rhombohedral CsHgAl2Cl8 (R-3)
functional: HSE
magnitude of the largest Hg magnetic moment within atomic spheres: 0.44 μB

monoclinic Sr2ZnGa3 (Cm)
functional: r²SCAN
elastic modulus c44: 40.8 GPa
elastic modulus c55: 25.5 GPa
elastic modulus c66: 43.4 GPa
elastic modulus c15: -4.7 GPa
elastic modulus c25: 7.5 GPa
elastic modulus c35: -6.8 GPa